Calculated properties

[r2SCAN] BaCaSiO4 (Pnma): net magnetic moment μ = 0.00 μB/atom